| Crystal | Space group | Case | Functional | Density of electronic states g(E) within roughly 0.4 eV on either side of the Fermi level [states/eV per atom] |
|---|---|---|---|---|
| NaTi5Se8 | C2/m | - | rev-vdW-DF2 | 0.721 |
| Mg5RhCu4 | P4/mmm | magnesium-site silver (AgMg) (site 2 of 3), 1 in 20 | GGA-PBEsol | 0.311 |